DFT results

InGeAsS (P3m1); r2SCAN; refractive indices for light polarised (across c): 3.133; refractive indices for light polarised (along c): 2.790
ZnGaAlSe$_4$ (I$\bar{4}$); r2SCAN; refractive indices for light polarised (across c): 2.492; refractive indices for light polarised (along c): 2.482